First-principles data

Sr3Rh2Sb3 (Cmcm) | r2SCAN+rVV10 | bulk modulus B0 59 GPa
Ta2ReTc (Fm-3m, no. 225) | DFT (r2SCAN) | E_f -0.55 eV per atom
(0001)-oriented CaBi2Se4 surface (R-3m, no. 166) | r2SCAN+rVV10 | semi-local DFT electron affinity (EA) 4.78 eV | ionization energy (IE) calculated with a semilocal XC functional 5.72 eV
ordered Mg0.75Cd0.25Te (P-43m, no. 215) | r2SCAN+rVV10 | magnetic moment 0.00 Bohr magnetons per atom